According to PET-OMat-S (machine-learned potential), thiospinel CuV₂S₄ (at 6 GPa) has a volume of 16.1 A^3/atom. At the LDA level, Na₄Ag₄Se₂TeS in #107 (uniaxial strain ∥ [100]: +1.6%) shows a volume of 20.7 A^3/atom.